We ran r2SCAN on an AlInBP3(110) slab in #31 (10.5 Å thin film) and found that its electron affinity is 4.31 eV.

When a Cd3Mg2S3Se2(11-20) slab in #160 (8.3 Å thin film) is calculated with PBEsol+D3, the electron affinity is 3.78 eV.

We ran r²SCAN+D3(BJ) on the (10-10) surface of KRhTe2 in P-3m1 (17.7 Å film) and found that its electron affinity is 3.75 eV.

When an ordered Sn0.5Ge0.5Te(010) slab in #8 (4.3 Å thin film) is calculated with PBEsol, the electron affinity is 3.95 eV.

When the (100) surface of Mg2CdZn2Se5 in I-4m2 (4.1 Å film) is calculated with PBEsol, the electron affinity is 3.58 eV.

We ran HLE17 on a BeCs4P2(11-20) slab in #166 (9.0 Å thin film) and found that its electron affinity is 1.91 eV.

When a nanosheet of TlAuBr4 in #12 (number of layers: 3) is calculated with HSE06, the electron affinity is 5.69 eV.

We ran LDA on Te substituting for Se (Te_Se) (site 1 of 6) in a sheet of Mo4WS4Se6 (1-in-12 replacement) (remark: doubtful) and found that its electron affinity is 4.35 eV.

When a SnHgS(010) slab in #11 (11.9 Å thin film) is calculated with r2SCAN, the electron affinity is 4.10 eV.

When a nanosheet of ZrI2 is calculated with sX-LDA, the electron affinity is 3.89 eV.

When the (100) surface of BiInO3 in Pna21 (8.9 Å film) is calculated with HSEsol, the electron affinity is 3.34 eV.

When an AuRb3I2(100) slab in #139 (10.2 Å thin film) is calculated with r2SCAN, the electron affinity is 1.79 eV.

When a Bi2AcLi2Rb(11-20) slab in #164 (9.8 Å thin film) is calculated with HSE03, the electron affinity is 2.58 eV.

When a Mg2C3(010) slab in #12 (14.0 Å thin film) is calculated with HSE03, the electron affinity is 2.19 eV.

We ran PBEsol on a neutral vacancy on the Cl sublattice (V_Cl) in a sheet of AlCoCl6 (supercell of 32 atoms) (remark: doubtful) and found that its electron affinity is 5.49 eV.

When a CdPb4S5(010) slab in #71 (11.7 Å thin film) is calculated with r2SCAN, the electron affinity is 3.00 eV.